1. titanium(III) nitride (TiN) (No. 225), phosphorus trapped by the titanium vacancy, P uptake from PH$_3$ with H$_2$ evolution, at a site bordered by 3 N, counting the cost of creating the vacancy by moving one Ti to its elemental phase: RPBE on rescaled r2SCAN geometries (remark: not checked against measurements) solution energy without ZPE correction 5.83 eV, energy of solution corrected for zero-point vibrations using r2SCAN frequencies 5.67 eV
2. extra iron atom in CH$_2$-bridged organosilicate glass (SiCOH) with a CH$_2$ bridge fraction of 0.25, net charge 0, mean of per-cell minimum-energy sites: HSE06 on r2SCAN geometries (remark: not checked against measurements; the glass is a bond-switching model) solution energy relative to an isolated Fe atom -1.01 eV
3. trinickel silicide (Ni$_3$Si) (No. 221), Au-for-Si substitution: optB86b-vdW on r2SCAN geometries (remark: not checked against measurements) Au impurity formation energy, referenced to bulk Au and bulk Si 2.94 eV
4. osmium (Os) (No. 194), Mn on a lattice site: r2SCAN (remark: not checked against measurements) solution energy of Mn relative to bulk Mn 0.03 eV
5. cobalt disilicide (CoSi$_2$) (No. 225), vanadium-for-Co substitution: PBEsol on r2SCAN geometries (remark: not checked against measurements) V impurity formation energy, referenced to bulk V and bulk Co 2.46 eV
6. iridium monosilicide (IrSi) (No. 62), phosphorus trapped by the silicon vacancy, P adjacent to 6 Ir and 2 Si, including the cost of creating the Si vacancy, relative to gas-phase P2 and pure silicon: r2SCAN+rVV10 on rescaled r2SCAN geometries (remark: not checked against measurements) solution energy without ZPE correction -0.82 eV, energy of solution corrected for zero-point vibrations using r2SCAN frequencies -0.78 eV
7. Rh_i in amorphous Ge$_2$As$_3$Se$_5$, charge state -1, E$_F$ at midgap, averaged over the lowest-energy site of each cell: DD-PBE0 on r2SCAN geometries (remark: not checked against measurements; a learned potential made the glass; the guest binds to a flaw of the glass in some cells; the glass settled further in some cells) solution energy relative to an isolated Rh atom -5.27 eV
8. a-GeSe$_2$, one CO molecule, site of lowest insertion energy in one supercell, nearest atom of the unperturbed glass 3.41 Å from its center, tightest contact C–Se 3.16 Å: rev-vdW-DF2 on r2SCAN+rVV10 geometries (remark: not checked against measurements; a learned potential made the glass) gas insertion energy E$_{ins}$ (w.r.t. the free gas, negative for binding) -0.30 eV